First-principles data

1. Sc2Sn3Te6 [C2/m, No. 12]: r²SCAN+rVV10 formation energy -0.74 eV atom⁻¹
2. NaLi11Ag6BiSb5 [Pmm2, No. 25]: r²SCAN formation energy -0.47 eV atom⁻¹